DFT results

* underdense amorphous InGaZnO4 of density 5.53 g/cm³, O atom (bonded to 2 In, 1 Ga and 1 Zn; 3.28 Å from the defect) at interstitial H (charge -1; as a hydroxyl; nearest metals Zn at 2.4 Å, Zn at 2.6 Å, In at 2.8 Å, Zn at 3.2 Å and In at 3.3 Å): HSE06 on r2SCAN geometries (remark: such values missed their lab check; a learned potential made the glass; metals trap two of the electrons, and in HSE06 such forms are almost never as stable as charge +1) ¹⁷O C_Q 3.91 MHz